* adsorbed Ir(acac)(CO)2 → adsorbed Ir(acac)(CO) + adsorbed CO on Ir(111) pre-covered by C2H5 at 5.0 nm⁻², 1.61 nm² cell, acac: acetylacetonate: RPBE//rev-vdW-DF2 energy of the transition state relative to the gas-phase reactant 1.99 eV, energy of the transition state less that on the clean surface, both relative to the gas 2.17 eV
* the reaction (CH3)2NNH2* → CH3N(CH2)NH2* + H* on Ru(0001) precovered with 2.9 tmm per nm², 1.02 nm² cell, tmm: trimethylenemethane: RPBE//rev-vdW-DF2 (remark: the barrier may be too high, as the path starts above the reactants' lowest state) energy of the transition state relative to the gas-phase reactant 2.74 eV, energy of the transition state less that on the clean surface, both relative to the gas 2.53 eV
* the reaction MoCl5* → MoCl4* + Cl* on Mo(321) precovered with 7.2 CH3 per nm², 1.11 nm² cell: RPBE//rev-vdW-DF2 (remark: the layer rearranges into a higher form than its reference, and a lower one may exist; the search may have missed a lower arrangement of the layer) energy of the transition state relative to the gas-phase reactant 0.92 eV
* the reaction SiH2I2* → SiH2I* + I* on Si-terminated C54-TiSi2(111) precovered with 3.7 N(CH3)2 per nm², 1.36 nm² cell: RPBE//rev-vdW-DF2 (remark: the layer rearranges into a higher form than its reference, and a lower one may exist; any barrier to entering the layer is left out) energy of the transition state relative to the gas-phase reactant 1.80 eV
* reaction Al(C2H5)2(Cp)* → Al(C2H5)(Cp)* + C2H5* on Al/Cu-terminated η2-CuAl(001) (axes b < c < a): RPBE//rev-vdW-DF2 (remark: the top lies below the separated reactants or products) energy of the transition state relative to the gas-phase reactant 0.08 eV
* the reaction Rh(acac)3* → Rh(acac)2* + acac* on Rh(211) precovered with 1.1 acac per nm², 1.78 nm² cell, acac: acetylacetonate: rev-vdW-DF2 (remark: this method missed its lab check on clean surfaces' barriers; any barrier to entering the layer is left out; DFT didn't follow the whole path) energy of the transition state relative to the gas-phase reactant -1.30 eV
* reaction Pt(CH3)3(Cp)* → Pt(cyclo[CCHCHCHCH])(CH3)3* + H* on Si-terminated PtSi(011) (axes b < a < c) precovered with 2.5 H per nm², surface cell area 1.58 nm²: rev-vdW-DF2 (remark: this method missed its lab check on clean surfaces' barriers; any barrier to entering the layer is left out) energy of the transition state relative to the gas-phase reactant -0.21 eV
* the reaction Ni(CO)4* → Ni(CO)3* + CO* on Ni/Si-terminated NiSi(111) precovered with 7.8 Ni per nm², 1.16 nm² cell: r2SCAN+rVV10//rev-vdW-DF2 (remark: the same calculation in rev-vdW-DF2 missed its lab check on clean surfaces' barriers; the saddle is mainly another motion than the bond's breaking) energy of the transition state relative to the gas-phase reactant -3.13 eV
* the reaction H2* → 2 H* on Si-terminated tetragonal MoSi2(112) precovered with 8.1 Cl per nm², 1.24 nm² cell: r2SCAN+rVV10//rev-vdW-DF2 (remark: the same calculation in rev-vdW-DF2 missed its lab check on clean surfaces' barriers; the layer has a lower arrangement that the search missed; the surface itself rearranges; counts from the reactant's rearranged layer; may include a further rebuilding of the surface; DFT didn't follow the whole path) energy of the transition state relative to the gas-phase reactant 0.64 eV
* Si3H8* → SiH3SiHSiH3* + H* step on Si-terminated Mo3Si(110) at a PF3 precoverage of 3.7 nm⁻², surface cell area 1.35 nm²: r2SCAN+rVV10//rev-vdW-DF2 (remark: the same calculation in rev-vdW-DF2 missed its lab check on clean surfaces' barriers; the barrier may be too high, as the path starts above the reactants' lowest state; the layer rearranges into a higher form than its reference, and a lower one may exist) energy of the transition state relative to the gas-phase reactant -0.71 eV, energy of the transition state less that on the clean surface, both relative to the gas 1.16 eV
* conversion of SiH3N(C(CH3)(NCH(CH3)2))(CH(CH3)2) adsorbed on Co(0001) into surface-bound SiH2N(C(CH3)(NCH(CH3)2))(CH(CH3)2) and one hydrogen adatom: RPBE//rev-vdW-DF2 (remark: the path may rise further; it probably has a faster way to split; only an estimate, as no saddle converged; further bonds break past the saddle) energy of the transition state relative to the gas-phase reactant 1.27 eV
* reaction Pt(CH3)3(Cp)* → Pt(CH2)(CH3)2(Cp)* + H* on Pt(111): RPBE//rev-vdW-DF2 energy of the transition state relative to the gas-phase reactant 1.04 eV